Simulation summary

Crystal; Symmetry; Method; Remark; Heat of formation [eV atom⁻¹]; experiment
argentic fluoride; Pbcn; AM05; doubtful: it includes the strain energy of another functional's geometry; -1.07; AgF2 (Pbca): formation enthalpy = -354 kJ/mol, or -1.22 eV/atom (298.15 K)
CsIBr; Cm; r2SCAN+D3(BJ)-ATM+SOC; -; -1.51; -
Ba₃Hf₃As₅P; Cm; MS0; doubtful: it includes the strain energy of another functional's geometry; -1.12; -
Cs₃KAg₂As₂; Pm; GGA-PBEsol; -; -0.36; -
Zr2Ti2CrN5; I4mm; GGA-PBEsol; not the ground state; -1.58; -
Mn₃Fe₈Si₅; Pm3̄m; GGA-PBEsol; -; -0.48; -
Zn₂CdHgTe₄; I4̄2m; r²SCAN; -; -0.46; -
AgAuSn₈; P2/c; rMS-RPBEl; doubtful: it includes the strain energy of another functional's geometry; -0.06; -
Cs₂Rb₂Na₄Se₃S; I4mm; BLYP; doubtful: it includes the strain energy of another functional's geometry; -1.32; -
GaTaO4; Pnc2; GGA-PBEsol; -; -2.48; -
Hf₂Zr₂SnS₁₀; C2/m; LDA; doubtful: it includes the strain energy of another functional's geometry; -1.53; -
La8IrRuZn6; Cmmm; PET-OMat-S (machine-learned potential); -; -0.34; -
Nb₃Si₅C₈; P3m1; LDA; doubtful: it includes the strain energy of another functional's geometry; 0.07; -
Y₃ScIn₂N₆; Pmmm; LDA; doubtful: it includes the strain energy of another functional's geometry; -1.37; -
Y₅Fe₂; C2/c; GGA-PBEsol; -; 0.01; -
PdAuAg₄; C2/m; r²SCAN; -; -0.09; -
Ta₃NbS₈; R3̄m; rVV10; -; -1.14; -
Sc₃Ti₃Zn₇; R3m; MACE-MPA-0 (machine-learned potential); -; -0.18; -
GdMnO3; Pnma; GGA-PBEsol; not the ground state; -2.67; -
Al₆P₅Sb; P3m1; GGA-PBEsol; -; -0.45; -
Ag3AuIn4O8; R-3m; HSE; -; -1.07; -
Ni₅Cu₇; P3m1; BEEF-vdW; doubtful: it includes the strain energy of another functional's geometry; 0.05; -
HgZn₃S₄; P3m1; LDA; doubtful: it includes the strain energy of another functional's geometry; -0.73; -
In₃Cu₂Co₂Sb₃; P3m1; r²SCAN; doubtful: it includes the strain energy of another functional's geometry; 0.03; -